Simulation summary

When a (100) slab of Tl2Na3Br5 (C2/m, #12) (12.6 Å film) is calculated with rev-vdW-DF2 (remark: doubtful: it includes the strain energy of another functional's geometry), the surface energy is 0.31 J/m2.
We ran rigid-ion Morse (force field) on the (11-20) surface of MgZn2O3 (P-3m1) (4.5 Å film) and found that its surface energy is 2.00 J/m2.
We ran HSE on a (100) slab of Ni4Pt4Co (I4/mmm, #139) (15.8 Å film) (remark: doubtful: it includes the strain energy of another functional's geometry) and found that its surface energy is 1.82 J/m2.
We ran HISS on a (100) slab of Co3Fe5 (I4/mmm, #139) (4.0 Å film) (remark: doubtful: it includes the strain energy of another functional's geometry) and found that its surface energy is 2.24 J/m2.
We ran GGA-PBEsol on a (101) slab of ordered Nb2W2.5Mo0.5 (P4/mmm, #123) (12.5 Å film) and found that its surface energy is 3.71 J/m2.
When a (010) slab of In3Ni7 (C2/m, #12) (5.7 Å film) is calculated with HSE (remark: doubtful: it includes the strain energy of another functional's geometry), the surface energy is 1.60 J/m2.
We ran WC on a (100) slab of Cu3Ni (I4/mmm, #139) (5.3 Å film) (remark: doubtful: it includes the strain energy of another functional's geometry) and found that its surface energy is 2.38 J/m2.
We ran HISS+SOC on a (100) slab of AgMgBaGe2 (I-4m2, #119) (4.5 Å film) (remark: doubtful: it includes the strain energy of another functional's geometry) and found that its surface energy is 0.83 J/m2.
We ran HISS on the (110) surface of Sr2PdNiAs4 (Amm2) (7.8 Å film) (remark: doubtful: it includes the strain energy of another functional's geometry) and found that its surface energy is 0.69 J/m2.
When the (11-20) surface of Ti2Ru3Sb2 (R3m) (6.5 Å film) is calculated with r²SCAN, the surface energy is 1.82 J/m2.
We ran r2SCAN+SOC on a (11-20) slab of HgCaI2 (R-3m, #166) (19.7 Å film) (remark: doubtful: it includes the strain energy of another functional's geometry) and found that its surface energy is 0.17 J/m2.
When a (100) slab of BaRbBr3 (Pmmn, #59) (7.3 Å film) is calculated with GGA-PBEsol, the surface energy is 0.23 J/m2.
When a (110) slab of Al3Cu4W (P4/mmm, #123) (7.8 Å film) is calculated with GGA-PBEsol, the surface energy is 1.54 J/m2.
When a (001) slab of LiKO (Cmce, #64) (12.8 Å film) is calculated with GGA-PBEsol, the surface energy is 0.86 J/m2.
We ran HSE on a (101) slab of ThAsS (P4/nmm, #129) (10.7 Å film) (remark: doubtful: it includes the strain energy of another functional's geometry) and found that its surface energy is 0.85 J/m2.
We ran HISS on a (11-20) slab of BiCaBa2O6 (R-3, #148) (9.2 Å film) (remark: doubtful: it includes the strain energy of another functional's geometry) and found that its surface energy is 0.80 J/m2.
We ran PET-MAD-S 1.6 (machine-learned potential) on a (10-11) slab of Ag3Pt2 (R-3m, #166) (9.6 Å film) and found that its surface energy is 1.37 J/m2.
When the (010) surface of SrAuSbTe3 (P21/m) (6.6 Å film) is calculated with MACE-MPA-0 (machine-learned potential), the surface energy is 0.33 J/m2.
We ran r2SCAN+rVV10 on a (10-10) slab of Mo3CsS3 (P6_3/m, #176) (8.0 Å film) (remark: doubtful: it includes the strain energy of another functional's geometry) and found that its surface energy is 0.29 J/m2.
We ran r²SCAN on a (110) slab of ZnCN2 (I-42d, #122) (15.5 Å film) and found that its surface energy is 0.42 J/m2.
When a (110) slab of Zr4NO (I4_1md, #109) (8.0 Å film) is calculated with SevenNet-0 (machine-learned potential), the surface energy is 1.81 J/m2.
We ran r²SCAN on a (100) slab of PtSrBaO3 (C2/m, #12) (19.4 Å film) and found that its surface energy is 0.63 J/m2.
We ran LDA+SOC on a (11-20) slab of FeLaO3 (R-3c, #167) (5.4 Å film) (remark: doubtful: it includes the strain energy of another functional's geometry) and found that its surface energy is 1.17 J/m2.
When a (110) slab of Ni3Ti2Si4 (Cmce, #64) (7.0 Å film) is calculated with PET-OMat-S (machine-learned potential), the surface energy is 1.80 J/m2.
When the (110) surface of Cr8Co (I4/mmm) (11.9 Å film) is calculated with MEAM (force field), the surface energy is 2.20 J/m2.
We ran MACE-MPA-0 (machine-learned potential) on a (11-20) slab of AlGaBa (P-6m2, #187) (17.7 Å film) and found that its surface energy is 0.70 J/m2.
When a (11-20) slab of NbZnF6 (R-3, #148) (10.5 Å film) is calculated with r²SCAN, the surface energy is 0.60 J/m2.
We ran MACE-MPA-0 (machine-learned potential) on a (001) slab of Au2Ba8P (C2/m, #12) (14.8 Å film) and found that its surface energy is 0.22 J/m2.
We ran GGA-PBEsol on a (10-10) slab of Cu2RhMg3 (P-3m1, #164) (3.8 Å film) and found that its surface energy is 1.27 J/m2.
We ran r²SCAN on a (100) slab of Zn2Rh5Ti (I4/mmm, #139) (7.8 Å film) and found that its surface energy is 2.24 J/m2.
When a (11-20) slab of NiTi3S6 (R-3, #148) (11.5 Å film) is calculated with r2SCAN+rVV10 (remark: doubtful: it includes the strain energy of another functional's geometry), the surface energy is 0.84 J/m2.
We ran r²SCAN on a (101) slab of GaPdRhBa2 (P4/nmm, #129) (8.5 Å film) and found that its surface energy is 0.72 J/m2.